{"formula": "Cd3HgSe2Te2", "sg": "Amm2, No. 38", "xc": "PET-OMat-S+D3(BJ) (machine-learned potential)", "compression modulus [GPa]": 43}
{"formula": "TiWSi4", "sg": "C2/m, No. 12", "xc": "PET-OMat-S (machine-learned potential)", "compression modulus [GPa]": 130}
{"formula": "Cd3SSeTe", "sg": "Cc", "xc": "PET-OMat-S (machine-learned potential)", "compression modulus [GPa]": 43}
{"formula": "URe3O12", "sg": "Im-3m, No. 229", "xc": "MACE-MPA-0 (machine-learned potential)", "compression modulus [GPa]": 183}